DFT results

| Crystal | Space group | Functional | Remark | Energy of mixing from SiO2 and GeO2 in the P6422 structure [meV/atom] |
|---|---|---|---|---|
| orthorhombic Si₂GeO₆ | C222, #21 | HSE06 | doubtful: it includes the strain energy of another functional's geometry | 1.343 |